DFT results

We ran r2SCAN+D3(BJ) on AgNCO (space group P21/m) ([100] axis strained uniaxially by -1.5%) and found that its lowest optical phonon at the zone centre (negative if imaginary) is 31.12 cm⁻¹. We ran DFT-r2SCAN on InBPSb (space group R3m) and found that its lattice constant a is 3.929 Å, its lattice constant c is 19.67 Å, its density is 5.271 g/cm³, its mean distance to the nearest neighbour is 2.198 Å, its shortest distance from Sb to its first shell of neighbours is 2.389 Å and its longest distance from Sb to its first shell of neighbours is 2.389 Å. When LiAgAl2TeSe3 (space group Cm) is calculated with PET-OMat-S (machine-learned potential), the bulk modulus is 42 GPa. When TiNbAl (space group P63/mmc) is calculated with DFT-r2SCAN, the lattice constant a is 4.609 Å, the lattice constant c is 5.447 Å, the density is 5.561 g/cm³, the mean distance to the nearest neighbour is 2.682 Å, the shortest distance from Al to its first shell of neighbours is 2.661 Å and the longest distance from Al to its first shell of neighbours is 2.989 Å.